{"compound": "PtTe", "space_group": "R-3m", "system": "neutral Te vacancy, 28-atom cell, Te-rich", "method": "PBE", "remark": "doubtful: it includes the strain energy of another functional's geometry", "E_form [eV]": 1.88}